DFT (r2SCAN) gives Th4CuAg3As4O4 (I-42m) a ThCuAsO–ThAgAsO mixing energy (P4/nmm endmembers as reference) of 15.50 meV/atom.